Computed values

With HSE06, we obtain for a (100) slab of ordered Hf0.5Ti0.5O2 [I-4m2] (film 5.9 angstroms in thickness) a computed lowest direct band-gap energy E_dir of 4.367 eV. Calculations on the (100) surface of Na6PbO5 [I4mm] (11.7 Å film) with PBEsol+D3(BJ) yield an E_vac − E_VBM of 3.67 eV. Calculations on ScAlO3 (scandium aluminate) [R32] with PBE yield an elastic stiffness coefficient c13 of 117.0 GPa, an elastic stiffness coefficient c33 of 311.0 GPa and an elastic stiffness coefficient c44 of 94.35 GPa. With LCBOP (force field), we obtain for a neutral carbon interstitial (C_{i}) in graphite (carbon) [P6_3/mmc] (relative to the pure elements, supercell of 36 atoms) (remark: doubtful: it includes the strain energy of another functional's geometry) a ΔEf of 24.51 eV. With PBE+rVV10L, we obtain for a sheet of Hf2ZrS6 [C2/m] (1 layer) a conduction band minimum below the vacuum level of 5.23 eV. Calculations on a two-dimensional (2D) nanosheet of WNbS3Se [Cm] (layer count 1) with LDA (remark: doubtful) yield a WF of 5.86 eV. Calculations on ordered Si0.5Ge0.25Sn0.25 [P3m1] with PBEsol yield an a-axis lattice constant of 4.066 angstrom and a length of lattice vector c of 6.723 angstrom. Calculations on antimony substituting for germanium (Sb_{Ge}) in Si2CGe [P-4m2] (substitution level 1/8) with r2SCAN yield a DOS near EF (about ±0.4 eV) of 0.116 states/eV per atom.